Computed values

When an I atom (bonded to Ni and Al of the surface) of reacted SiI4 (split into Si (on Al and Ni) and 4 × I (on Al and Ni)) on pristine NiAl(110) (adsorbate coverage of 1.08 per nm²) is calculated with r²SCAN ΔSCF on r²SCAN+rVV10 geometries (remark: its lab check passed, but had no case like this; other products may be lower), the core-level I 3d5/2 binding energy (from the Fermi level, calibrated to one measured line) is 619.25 eV. We ran DD-PBE0 on r²SCAN+rVV10 geometries on CaTiO3 (perovskite, 8 f.u. cell, 7 Zr in place of Ti) (single stress-free SQS cell, P-1) (remark: not checked against measurements) and found that its calculated band gap is 5.26 eV. We ran transition-state theory with Eckart tunneling on PBE0-D3(BJ)//ωB97X-D3(BJ) on the gas-phase addition MoOCl4 + SiH2Cl2 → Mo(SiH2ClO)Cl5 (remark: not checked against measurements; may be far slower at low pressure) and found that its log10 of the rate constant in cm³ molecule⁻¹ s⁻¹ (100 °C, high-pressure limit) is -29.5, its log10 of the rate constant in cm³ molecule⁻¹ s⁻¹ (200 °C, high-pressure limit) is -26.5, its log10 of the rate constant in cm³ molecule⁻¹ s⁻¹ (300 °C, high-pressure limit) is -24.5 and its log10 of the rate constant in cm³ molecule⁻¹ s⁻¹ (400 °C, high-pressure limit) is -23.0. When the reaction SiH3Me → SiH2Me* + H* (opening one of the surface's Si-Si bonds; SiH3Me = methylsilane) on H-terminated Si(100)-(2×1), one H per surface dimer atom (cell footprint 1.18 nm², gas pressure set to 10 Pa) is calculated with transition-state theory on rev-vdW-DF2//r²SCAN+rVV10 (remark: this method missed its lab check on sticking probabilities), the log10 of the net rate per site in s⁻¹, ignoring competing reactions (150 °C) is -21.0, the log10 of the net rate per site in s⁻¹, ignoring competing reactions (250 °C) is -16.6, the log10 of the net rate per site in s⁻¹, ignoring competing reactions (350 °C) is -13.6 and the log10 of the net rate per site in s⁻¹, ignoring competing reactions (450 °C) is -11.4. When H elimination from cyclo[CH2CH2CH2CHCHCH]* on Co(0001) to give chd* + H* (chd: 1,3-cyclohexadiene) is calculated with rev-vdW-DF2 (remark: not checked against measurements), the reaction energy (each species adsorbed separately) is -0.15 eV. When Hf0.5Zr0.5O2 with the monoclinic P21/c structure, Ga acceptors on 12.5% of the cation sublattice, O-site vacancies (3.12%) providing charge compensation (stress-free, Hf14Zr14Ga4O62 SQS supercell, one configuration) is calculated with r²SCAN+rVV10, the mean Bader charge of Ga is 2.01 e, the mean Bader charge of Hf is 2.72 e, the mean Bader charge of Zr is 2.67 e and the mean Bader charge of O is -1.35 e. When a boron-on-nitrogen antisite defect (B_N) in cubic boron nitride (F-43m) (ground-state configuration in each charge state) is calculated with hybrid DFT (HSE06) (remark: not checked against measurements), the transition level above valence band (-1/-2) is 3.87 eV, the pressure coefficient of the transition level's height above the valence band (-1/-2) is 5 meV/GPa and the pressure coefficient of the transition level's depth below the conduction band (-1/-2) is -2 meV/GPa. We ran CCSD(T)//PBE0-D3(BJ) on the gas-phase reaction Rh(MeCp)(CO)2 + H2 → RhH(CO)2 + MeCpH (remark: not checked against measurements; the saddle lies below the separated products; oxidative addition wasn't searched) and found that its activation enthalpy at 298 K (one step, from separated reactants) is 161.0 kJ/mol.